Computed values

Within LDA on r2SCAN+rVV10 geometries, a polar o-phase (Pca21) Hf₀.₅Zr₀.₅O₂ (111) layer between two grounded Ir (111) contacts (6 cation planes thick, ordered alloy, fcc Ir strained to fit the film, abrupt single-domain model, polarization counted from cubic fluorite, with 1/2 O removed and 1/2 N added for each outermost cation at its top interface, polarized toward the top interface) (remark: the same calculation in HSE06 missed its lab check) is found to have an electron barrier (interface that the polarization points away from) of 1.74 eV, an electron barrier (interface that the polarization points toward) of 1.44 eV, a hole barrier (interface that the polarization points away from) of 2.22 eV and a hole barrier (interface that the polarization points toward) of 2.52 eV.
a shorted capacitor of polar (Pca21) ZrO2 (001) between Ti-ended TiN(111) electrodes (8 cation planes thick, rock-salt TiN strained to fit the film, abrupt single-domain model, polarization counted from cubic fluorite, with 1/2 H added for each outermost cation at its top interface, polarized away from the top interface) was studied in LDA on r2SCAN+rVV10 geometries (remark: the same calculation in HSE06 missed its lab check; a band edge is near the Fermi level in r2SCAN+rVV10, so carriers may spill into the film; electrons in the film probably pin an interface's barrier), where its electron barrier (interface that the polarization points away from) equals 0.59 eV, its electron barrier (interface that the polarization points toward) equals 0.26 eV, its hole barrier (interface that the polarization points away from) equals 3.24 eV and its hole barrier (interface that the polarization points toward) equals 3.56 eV.